First-principles data

Within r2SCAN+rVV10, (Al, P)-codoped t-Hf0.5Zr0.5O2 (P42/nmc) with dopants on 6.25% and 6.25% of cation sites, respectively (0 GPa, Hf14Zr14Al2P2O64 quasirandom supercell, single configuration) (remark: the tetragonal cell is distorted, and is tetragonal only on average) is found to have a mean Born dynamical charge of Al of 3.21 e, a mean Born dynamical charge of Hf of 5.21 e, a mean Born dynamical charge of Zr of 5.31 e, a mean Born dynamical charge of P of 4.10 e and a mean Born dynamical charge of O of -2.53 e.